Simulation summary

Calculations on Cd2GeSiO6 (space group R3, #146) with r²SCAN yield a calculated minimum direct energy gap of 2.841 eV.

Calculations on 1T-HfSe2 with r2SCAN+rVV10 yield a mean atomic volume of 25.2 Å³/atom.